Calculations on a Ga atom (bonded to 5 O at 1.86 to 1.97 Å) in Ga2O3 with an amorphous structure (defect-free, melt-quenched sample 8) with r2SCAN with semicore states (remark: such values missed their lab check; a learned potential made the glass) yield a ⁷¹Ga quadrupole coupling constant (C_Q) of -19.7 MHz. Calculations on a Ga atom (bonded to 4 O; 3.00 Å from the defect) at interstitial H (charge +1; as a hydroxyl; nearest metals Ga at 2.3 Å, Ga at 2.7 Å, In at 2.7 Å, Ga at 2.8 Å and Ga at 2.9 Å) in a-In-Ga-O (cation ratio In:Ga = 1:2) with r2SCAN (remark: such values missed their lab check; a learned potential made the glass; includes a lasting rearrangement of the glass) yield a ⁷¹Ga quadrupole coupling constant (C_Q) of 7.8 MHz and an EFG tensor asymmetry of 0.78. With r2SCAN with semicore states, we obtain for a Ga atom (bonded to 4 O at 1.78 to 1.91 Å) in a-In-Ga-O (cation ratio In:Ga = 2:1) (defect-free, melt-quenched sample 7) (remark: such values missed their lab check; a learned potential made the glass) a ⁷¹Ga quadrupole coupling constant (C_Q) of -25.9 MHz. Calculations on a Ga atom (bonded to 4 O at 1.83 to 1.89 Å) in a-Ga-Zn-O (cation ratio Ga:Zn = 2:1) (defect-free, melt-quenched sample 4) with r2SCAN with semicore states (remark: such values missed their lab check; a learned potential made the glass) yield a ⁷¹Ga quadrupole coupling constant (C_Q) of 20.3 MHz.